tetragonal GeSe<sub>2</sub> (space group I-42d, no. 122), -1% biaxial strain in the (110) plane / HSE / out-of-plane strain ε<sub>⊥</sub> for the (110) orientation 0.988 %
tetragonal RbCl<sub>2</sub> (space group I4/mmm, no. 139), -1.5% biaxial strain in the (110) plane / HSE / out-of-plane strain ε<sub>⊥</sub> for the (110) orientation 0.154 %
tetragonal Ti<sub>2</sub>Fe (space group I4/mmm, no. 139), +1.5% biaxial strain in the (110) plane / r²SCAN / out-of-plane strain ε<sub>⊥</sub> for the (110) orientation -1.472 %
tetragonal Ta<sub>5</sub>VCr<sub>2</sub> (space group I4/mmm, no. 139), +4.5% biaxial strain in the (110) plane / r²SCAN / out-of-plane strain ε<sub>⊥</sub> for the (110) orientation -4.131 %
tetragonal Al<sub>2</sub>GaP<sub>2</sub>As (space group I4mm, no. 107), +1.5% biaxial strain in the (110) plane / r²SCAN / out-of-plane strain ε<sub>⊥</sub> for the (110) orientation -0.942 %
Mo2FeB2 (space group P4/mbm), +1.6% biaxial strain in the (110) plane / r²SCAN / out-of-plane strain ε<sub>⊥</sub> for the (110) orientation -0.986 %
chalcopyrite AgGaS<sub>2</sub>, -0.8% biaxial strain in the (110) plane / HSE / out-of-plane strain ε<sub>⊥</sub> for the (110) orientation 0.722 %
W3MoO12 (space group I4mm), +1% biaxial strain in the (110) plane / HSE / out-of-plane strain ε<sub>⊥</sub> for the (110) orientation -0.744 %
TiCo4Al3 (space group P4/mmm), -2.4% biaxial strain in the (110) plane / r²SCAN / out-of-plane strain ε<sub>⊥</sub> for the (110) orientation 1.668 %
tetragonal La<sub>2</sub>CoNiCu<sub>2</sub>Si<sub>4</sub> (space group P4mm, no. 99), -1.5% biaxial strain in the (110) plane / r²SCAN / out-of-plane strain ε<sub>⊥</sub> for the (110) orientation 1.565 %
stannite Cu<sub>2</sub>CdSiTe<sub>4</sub> (space group I-42m, no. 121), +2.4% biaxial strain in the (110) plane / HSE / out-of-plane strain ε<sub>⊥</sub> for the (110) orientation -1.740 %
Sr2HfNiO6 (space group P4/mmm), -1.5% biaxial strain in the (110) plane / r²SCAN / out-of-plane strain ε<sub>⊥</sub> for the (110) orientation 1.093 %
Nb6MoPd (space group I4/mmm), -0.5% biaxial strain in the (110) plane / r²SCAN / out-of-plane strain ε<sub>⊥</sub> for the (110) orientation 0.554 %
Cu2ZnGeTe4 (space group I-42m), +0.5% biaxial strain in the (110) plane / r²SCAN / out-of-plane strain ε<sub>⊥</sub> for the (110) orientation -0.352 %
tetragonal Mn<sub>2</sub>Ga<sub>5</sub> (space group P4/mbm, no. 127), +3.6% biaxial strain in the (110) plane / GGA-PBEsol / out-of-plane strain ε<sub>⊥</sub> for the (110) orientation -1.684 %
tetragonal CsRbH<sub>2</sub> (space group P4/mmm, no. 123), +1.2% biaxial strain in the (110) plane / GGA-PBEsol / out-of-plane strain ε<sub>⊥</sub> for the (110) orientation -0.625 %